First-principles data

Formula, Space group, System, Functional, Result
B2 NiAl, Pm-3m, at 4.5 GPa, GGA-PBEsol, "near-Fermi-level density of states (DOS, window half-width ≈ 0.2 eV) 0.403 states/eV per atom; average Fermi velocity 7.125 10⁵ m/s"
tetra-auricupride (AuCu), -, -, revPBE+D3(BJ), "near-Fermi-level density of states (DOS, window half-width ≈ 0.2 eV) 0.313 states/eV per atom; average Fermi velocity 11.23 10⁵ m/s"
Nb3CO2, P-3m1, -, GGA-PBEsol, "near-Fermi-level density of states (DOS, window half-width ≈ 0.2 eV) 0.383 states/eV per atom"
HfCoNiSi2, I-4m2, +1% uniaxial strain along [110], GGA-PBEsol, "near-Fermi-level density of states (DOS, window half-width ≈ 0.2 eV) 0.668 states/eV per atom; spin polarisation in the vicinity of the Fermi level 2.42 %; maximum local spin moment 0.365 μB; strain energy 0.661 meV/atom; uniaxial normal stress (compression negative) 2.084 GPa"
Co3PtSi4, R3, -1% uniaxial strain along [0001], LAK, "near-Fermi-level density of states (DOS, window half-width ≈ 0.2 eV) 0.432 states/eV per atom"
Ni5In4Sn, Cm, -, GGA-PBEsol, "near-Fermi-level density of states (DOS, window half-width ≈ 0.2 eV) 0.660 states/eV per atom"
Y2PCl3, P4/mmm, +3% uniaxial strain along [110], LDA, "near-Fermi-level density of states (DOS, window half-width ≈ 0.2 eV) 0.316 states/eV per atom"
NbHfS3Te, P3m1, at 0.5 GPa, r²SCAN+rVV10, "near-Fermi-level density of states (DOS, window half-width ≈ 0.2 eV) 0.541 states/eV per atom"